crystal  symmetry  case  functional  result
3C-GaP  -  F on the P site (FP), charge +2, F relaxed off the site  r²SCAN  distance from F to Ga (the 2 nearest Ga among the neighbors of F and of its starting site) 2.07 Å; stretching force constant between F and Ga (the 2 nearest Ga among the neighbors of F and of its starting site) 1.4 eV/Å²; distance from F to Ga (the 3rd to 4th nearest Ga among the neighbors of F and of its starting site) 3.26 Å; stretching force constant between F and Ga (the 3rd to 4th nearest Ga among the neighbors of F and of its starting site) -0.5 eV/Å²
wurtzite GaN  P63mc  F on N's site, charge +2  GGA-PBEsol  distance from F to Ga (the 3 nearest Ga) 2.18 Å; stretching force constant between F and Ga (the 3 nearest Ga) -0.1 eV/Å²; distance from F to Ga (the 4th nearest Ga) 2.27 Å; stretching force constant between F and Ga (the 4th nearest Ga) -0.8 eV/Å²